Calculated properties

Formula  Space group  Theory  Result
In4Al2N3As3  Pmm2  PBE+D3  formation energy per atom -0.16 eV atom⁻¹
B3NP2  P3m1  PET-OMAD-S (machine-learned potential)  formation energy per atom -0.31 eV atom⁻¹
W3MnCo4P4 (tungsten manganese cobalt phosphide)  Pm  DFT (PBEsol)  formation energy per atom -0.56 eV atom⁻¹
Mo-Ir-Pt compound Mo4IrPt3  Pmm2  DFT (LDA)  largest Mo–ligand distance in the first coordination shell 2.807 Å